1. PaTiO₄ [P2/c]: r2SCAN shifted to the HSE06 gap refractive index at 589 nm 1.87
2. Ba₄NBr₃ [Pmn2₁]: DFT-HSE06 calculated band gap 1.0 eV
3. CrPt₂Sn₄ [R-3m]: r2SCAN + SOC magnetic anisotropy energy -1.6 meV per magnetic atom
4. Y₂TiTe₄ [C2/m]: r2SCAN + SOC magnetic anisotropy constant 0.088 MJ/m³, magnetic anisotropy energy 0.12 meV per magnetic atom
5. TiVCu4Zn2 [P4/mmm]: DFT-r2SCAN mean spins by Hirshfeld partitioning (V) 1.71 μB
6. Zr3CoIr [C2/m], 193Ir Mössbauer spectrum: DFT-r2SCAN quadrupole splitting (Ir) 3.05 mm/s, field gradient Vzz (Ir) 19.5 ×10²¹ V/m², field gradient's asymmetry (Ir) 0.33
7. Sr₂GaNbO₆ [I4/m], niobium-site vacancy: r2SCAN with HSE06 band edges unpaired electrons (charge 0) 1
8. NiPd3Ga [C2/m]: DFT-r2SCAN mean Bader basin volume (Ni) 11.0 Å³, mean Bader basin volume (Pd) 15.7 Å³, mean Bader basin volume (Ga) 11.4 Å³
9. CaFeP [P4/nmm]: r2SCAN + SOC orbital moments (spins along c, Fe) 0.064 μB, orbital moments (spins along a, Fe) 0.057 μB
10. VBO₃ [P2₁/m]: r2SCAN + SOC orbital moments (spins along [−0.41 0 1], V) -0.035 μB
11. Ca₅Ir₂Bi [I4/mcm]: DFT-r2SCAN field gradient Vzz (Ir) 6.18 ×10²¹ V/m², field gradient's asymmetry (Ir) 0.73, quadrupole coupling size (Ir) 122 MHz, highest NQR line (Ir) 66.1 MHz
12. NaS₃ [P2₁/c]: r2SCAN shifted to the HSE06 gap direct absorption at 589 nm 24 per μm
13. Na₂CuP [Cmcm]: GW (G0W0 from r2SCAN) calculated least direct gap 1.64 eV, quasiparticle weight at conduction bottom 0.76, calculated band gap with spin-orbit coupling 1.47 eV, calculated least direct gap with spin-orbit coupling 1.63 eV
14. Sc₅IrPd₄ [P4/mmm], recoil-free γ-ray resonance absorption by iridium-193: DFT-r2SCAN quadrupole splitting (Ir) -0.19 mm/s
15. AuAsO4 [Cc]: r2SCAN+rVV10 field gradient Vzz (Au) 13.2 ×10²¹ V/m², field gradient's asymmetry (Au) 0.99, quadrupole coupling size (Au) 175 MHz, highest NQR line (Au) 101 MHz
16. amorphous Sb19Se81: r2SCAN with HSE06's shift calculated Tauc gap 1.534 eV, refractive index at 1550 nm 2.810
17. Sr₈Mg₂Au [C2/m], recoil-free γ-ray resonance absorption by gold-197: DFT-r2SCAN quadrupole splitting (Au) -2.03 mm/s, field gradient Vzz (Au) -17.7 ×10²¹ V/m², field gradient's asymmetry (Au) 0.70
18. Li₄CoIrO₆ [C2]: r2SCAN+U quadrupole coupling size (Ir) 512 MHz, highest NQR line (Ir) 261 MHz
19. Ca₃Pd₂Au [Cmmm], recoil-free γ-ray resonance absorption by gold-197: DFT-r2SCAN quadrupole splitting (Au) 0.07 mm/s
20. Cu2O [Pn-3m], F on O's site, in the growth that favours it most: r2SCAN with HSE06 band edges formation energy with Fermi level in mid gap 1.59 eV
21. Pbca ZnAs(001) on I-42m Zr3GeO8(101): r2SCAN+rVV10 with HSE06 band edges valence offset (film less substrate) 3.37 eV, conduction offset (film less substrate) -1.43 eV
22. Li₂C₂N₈·2H₂O [P-1], T/K = 300: r2SCAN+rVV10 lattice thermal conductivity within one 100 nm grain (a) 6.6 W/(m K), lattice thermal conductivity within one 100 nm grain (b) 6.9 W/(m K), lattice thermal conductivity within one 100 nm grain (c) 3.5 W/(m K)
23. MnPd4Sb [C2/m]: r2SCAN + SOC magnetic anisotropy constant 0.10 MJ/m³, magnetic anisotropy energy 0.061 meV per magnetic atom, magnetic anisotropy field 0.48 T, magnetic hardness parameter 0.67
24. Y2IrSi [P21/m], 193Ir Mössbauer spectrum: DFT-r2SCAN quadrupole splitting (Ir) 5.17 mm/s, field gradient Vzz (Ir) 31.0 ×10²¹ V/m², field gradient's asymmetry (Ir) 0.71
25. Ge3As2Te6 [R3m], electrons: HSE06 + SOC highest power factor over relaxation time (300 K) 13 ×10¹⁰ W/(m K² s), highest power factor over relaxation time (600 K) 15 ×10¹⁰ W/(m K² s), highest power factor over relaxation time (900 K) 19 ×10¹⁰ W/(m K² s)
26. RuSbAs [Pmn2₁], p-type carriers: HSE06 + SOC Seebeck coefficient at 300 K (doping 1e+18 per cm³) 513 μV/K, Seebeck coefficient at 300 K (doping 1e+19 per cm³) 324 μV/K, Seebeck coefficient at 300 K (doping 1e+20 per cm³) 182 μV/K, Seebeck coefficient at 300 K (doping 1e+21 per cm³) 79 μV/K
27. Ba3NS [C2/c]: r2SCAN+rVV10 nearest neighbours (Ba–N) 2.61 Å, nearest neighbours (Ba–S) 3.06 Å
28. EuPt₂Si₂ [I4/mmm]: DFT-r2SCAN field gradient Vzz (Pt) -4.42 ×10²¹ V/m², field gradient's asymmetry (Pt) 0.00
29. MnTi₂S₆ [C2/m]: r2SCAN + SOC magnetic anisotropy constant 0.019 MJ/m³, magnetic anisotropy energy 0.021 meV per magnetic atom
30. Y₂IrSi₃ [P6₃/mmc], recoil-free γ-ray resonance absorption by iridium-193: DFT-r2SCAN quadrupole splitting (Ir) 5.06 mm/s, field gradient Vzz (Ir) 32.8 ×10²¹ V/m², field gradient's asymmetry (Ir) 0.00
31. Sc₃MgCo [P2₁/m]: r2SCAN + SOC magnetic anisotropy constant 0.070 MJ/m³, magnetic anisotropy energy 0.047 meV per magnetic atom
32. LaI₃ [Cmcm]: r2SCAN + SOC undoped Seebeck coefficient (a, 900 K) 481 μV/K, undoped Seebeck coefficient (b, 900 K) 423 μV/K, undoped Seebeck coefficient (c, 900 K) 983 μV/K